First-principles data

compound	symmetry	case	method	remark	result	lab value
Cs2NaAgF6	I4/mmm	-	AM05	doubtful	mh* (harmonic average over directions) 7.707 mₑ	-
ordered In0.25Ga0.75Se0.5S0.5	P3m1	-	DFT-LDA	-	mh* (harmonic average over directions) 0.274 mₑ; ΔH_mix relative to In2SeS (P-6m2) and Ga2SeS (P-6m2) 24.46 meV atom⁻¹	-
Ga2Al3InP4As2	Cm	-	PBE+D3(BJ)	-	mh* (harmonic average over directions) 0.237 mₑ	-
ordered Sn0.5Si0.5O2	C222_1	-	revPBE+D3(BJ)	-	mh* (harmonic average over directions) 3.490 mₑ	-
ordered K1.5Na0.5SeO3	P-3	-	DFT (PBEsol)	-	mh* (harmonic average over directions) 2.035 mₑ; polycrystalline shear modulus in the Voigt-Reuss-Hill approximation 14.07 GPa; polycrystalline Young's modulus (Hill) 36.50 GPa; C11 59.35 GPa; C12 26.26 GPa; C13 12.23 GPa	-
In3AlGa2N6	C2/m	-	DFT (PBEsol)	-	mh* (harmonic average over directions) 0.594 mₑ	-
SnSi5	Imm2	-	r2SCAN meta-GGA	-	mh* (harmonic average over directions) 0.196 mₑ	-
ordered Na0.5Li0.5CuO2	P-1	-	r2SCAN+D3(BJ)-ATM	-	mh* (harmonic average over directions) 2.632 mₑ; polycrystalline shear modulus in the Voigt-Reuss-Hill approximation 45.60 GPa; polycrystalline Young's modulus (Hill) 115.9 GPa; largest normal-mode wavenumber at the simulation cell's Brillouin-zone center 679.1 cm⁻¹; ΔH_mix relative to NaCuO2 (C2/m) and LiCuO2 (C2/m) 23.06 meV atom⁻¹; Poisson's ratio (Hill) 0.270	-
SnGeSe2	Pmc21	sheet, 1 layer	SCAN	-	mh* (harmonic average over directions) 0.199 mₑ	-
YLuCl6	C2	-	LDA (VWN)	-	mh* (harmonic average over directions) 1.384 mₑ	-
ordered Ga0.8Al0.2P	Imm2	-	revPBE	-	mh* (harmonic average over directions) 0.238 mₑ	-
Mg2AlInP2O10	P21	-	RPBE	doubtful	mh* (harmonic average over directions) 5.046 mₑ	-
alpha-dibismuth tritelluride	-	-	PBE+D3(BJ)	doubtful: the gap is so narrow that the bands may be inverted	mh* (harmonic average over directions) 0.064 mₑ	hole mass 0.21 m_e (300 K)
ordered Mg0.5Cd0.5Al0.5Ga1.5O4	R3m	-	DFT (PBEsol)	doubtful	mh* (harmonic average over directions) 1.116 mₑ	-
Mg2CdZnO4	P3m1	-	DFT (PBE)	-	mh* (harmonic average over directions) 1.099 mₑ	-
InGa2PAs2	Cm	-	DFT (PBEsol)	-	mh* (harmonic average over directions) 0.083 mₑ	-